DFT results

CsBrO3 (R3m)
functional: DFT-r2SCAN
remark: without LO-TO splitting
highest phonon wavenumber at q = 0 (without LO–TO splitting): 802 cm-1

RbTbS2 (R-3m)
functional: r2SCAN+rVV10
rms atomic displacement of rubidium per Cartesian direction at 298 K: 0.121 Å
rms atomic displacement of terbium per Cartesian direction at 298 K: 0.086 Å
rms atomic displacement of sulfur per Cartesian direction at 298 K: 0.091 Å

LiCuO2 (C2/m)
functional: DFT-r2SCAN
specific heat c_v at 298 K: 0.732 kJ/(kg K)

spinel CaY2S4, 600 K
functional: r2SCAN+rVV10
cutoff frequency for 50% of the phonon heat transport in 100 nm grains: 51 cm-1
cutoff frequency for 90% of the phonon heat transport in 100 nm grains: 161 cm-1

K2Be(C2O4)2 (Pnma)
functional: DFT-r2SCAN
average on-site force constant of K: 40 N/m
average on-site force constant of Be: 302 N/m
average on-site force constant of C: 881 N/m
average on-site force constant of O: 440 N/m

Cs2CaThTe4 (P2/m)
functional: r2SCAN+rVV10
maximum phonon frequency: 196 cm-1
highest LO phonon frequency at Γ: 196 cm-1
mean phonon frequency: 89 cm-1
Debye characteristic temperature from the first moment of the phonon spectrum: 171 K
widest gap in the phonon density of states: 0 cm-1
ZPE: 16.6 meV/atom

K2MoO4 (C2/m), electrons as charge carriers
functional: r2SCAN with spin–orbit coupling
Seebeck coefficient at 600 K and a carrier concentration of 1e+18 cm⁻³: -743 μV K⁻¹
Seebeck coefficient at 600 K and a carrier concentration of 1e+19 cm⁻³: -545 μV K⁻¹
Seebeck coefficient at 600 K and a carrier concentration of 1e+20 cm⁻³: -347 μV K⁻¹
Seebeck coefficient at 600 K and a carrier concentration of 1e+21 cm⁻³: -158 μV K⁻¹

Pd2OF2 (I4_1/amd)
functional: DFT-r2SCAN
ε(0): 6.2